DFT results

We ran r²SCAN on Mg4Nb2O9 in P-3c1 and found that its electronic part of the relative permittivity at the r²SCAN level is 3.77.

When the (20-1) surface of Sr16Ni15IrO48 in Cm is calculated with r²SCAN, the E_surf is 0.76 J m-2.

When the Na3Ca3AlSb4(10-10) surface in P63mc, hexagonal is calculated with r²SCAN, the ΔE_ads of undissociated CH4 at the r²SCAN level is -0.20 eV.

We ran r²SCAN+rVV10 on a neutral missing aluminum atom in YAl in Cmcm, orthorhombic and found that its net moment change per monovacancy (ΔM_vac) is 0.27 μB.

When CdV4O10 in P-1, triclinic is calculated with r²SCAN+U, the modulus of rigidity (G) is 42 GPa and the Young's modulus of elasticity is 110 GPa.

When La6Ir3Te in P21/m, monoclinic is calculated with r²SCAN+rVV10, the E_f is -0.92 eV atom⁻¹.

When the CaCu5-type YNi5(0001) surface (slab: large) is calculated with RPBE, the ΔE_O (RPBE) is -0.722 eV.

We ran r²SCAN+rVV10 on CsCaBr3 in Pnma and found that its computed minimum direct band gap is 4.96 eV.